{"compound": "InRh₂Fe", "space_group": "P4/mmm", "method": "PBEsol+SOC", "net spin moment [Bohr magnetons per atom]": 1.05}
{"compound": "CuNi₂", "space_group": "P3̄m1", "method": "PBEsol", "unit-cell edge length a [Å]": 2.465, "length of lattice vector c [Å]": 6.073, "mass per unit volume [g/cc]": 9.400, "nearest-neighbor distance averaged over all atoms [Å]": 2.447, "shortest bond length from Ni to its first coordination sphere [Å]": 2.437, "longest Ni bond length in the first coordination shell [Å]": 2.493}
{"compound": "V₂MgO₅", "space_group": "Cmcm", "system": "-2.4% uniaxial strain along [001]", "method": "r²SCAN", "net spin moment [Bohr magnetons per atom]": 0.25}
{"compound": "C6H6N2O2Te", "space_group": "P-1", "system": "+1% biaxial strain in the (001) plane", "method": "r²SCAN+D3(BJ)", "longest O bond length in the first coordination shell [Å]": 1.249}